Computed values

TaIrSi (F-43m)
functional: GGA-PBEsol
energy of formation: -0.74 eV/atom

In5P2As3 (Imm2)
functional: AM05
remark: doubtful: it includes the strain energy of another functional's geometry
energy of formation: -0.21 eV/atom

tetragonal IrRhSn4 (#123)
functional: MS-B86bl
energy of formation: -0.40 eV/atom

tetragonal Sr2ZnAl7 (#115)
functional: SevenNet-0 (machine-learned potential)
energy of formation: -0.24 eV/atom

3R-tantalum carbosulfide (#166)
functional: rVV10
energy of formation: -0.99 eV/atom

tetragonal TaNbW3 (#107)
functional: HSE06 hybrid DFT
remark: doubtful: it includes the strain energy of another functional's geometry
energy of formation: -0.09 eV/atom

tetragonal Ba2AlO3Cl (#129)
functional: r2SCAN meta-GGA
energy of formation: -3.02 eV/atom

β-BaZn2As2 (I4/mmm)
functional: r2SCAN meta-GGA
energy of formation: -0.81 eV/atom

rhombohedral Pd5Pb (#155)
functional: SCAN+rVV10
energy of formation: -0.16 eV/atom

monoclinic SrCa2Ga2As4 (#12)
functional: PET-OMat-S (machine-learned potential)
energy of formation: -0.80 eV/atom

Fe5Pt (Cmmm)
functional: r2SCAN meta-GGA
energy of formation: -0.16 eV/atom

BaSr3Zn2 (P4mm)
functional: HSE06 hybrid DFT
remark: doubtful: it includes the strain energy of another functional's geometry
energy of formation: -0.10 eV/atom

tetragonal KRb3Sr4Bi4 (#107)
functional: r2SCAN meta-GGA
energy of formation: -0.86 eV/atom

Mo3In (P4/mmm)
functional: GGA-PBEsol
energy of formation: 0.26 eV/atom

cubic HfOsIrAl (#216)
functional: GGA-PBEsol
energy of formation: -0.82 eV/atom

cubic Rh4Sn7Pb (#215)
functional: MACE-MPA-0 (machine-learned potential)
energy of formation: -0.37 eV/atom

orthorhombic Ru3Zn2Si (#65)
functional: GGA-PBEsol
energy of formation: -0.22 eV/atom

hexagonal TaTi3C2N2 (#187)
functional: RPA@r2SCAN
energy of formation: -1.13 eV/atom

CdMg3ZnS2Te3 (Cm)
functional: PET-OMAD-S+D3(BJ) (machine-learned potential)
energy of formation: -0.76 eV/atom

orthorhombic Y2Fe2Ga (#71)
functional: DFT-LDA
remark: doubtful: it includes the strain energy of another functional's geometry
energy of formation: -0.20 eV/atom

tetragonal NaClF (#139)
functional: GGA-PBEsol
energy of formation: -1.78 eV/atom

tetragonal Ti2V2NiZn (#119)
functional: r2SCAN meta-GGA
energy of formation: -0.08 eV/atom

orthorhombic GeSi5C6 (#25)
functional: HSE06 hybrid DFT
energy of formation: -0.20 eV/atom

tetragonal CaNiGa6 (#123)
functional: optB86b-vdW
remark: doubtful: it includes the strain energy of another functional's geometry
energy of formation: -0.37 eV/atom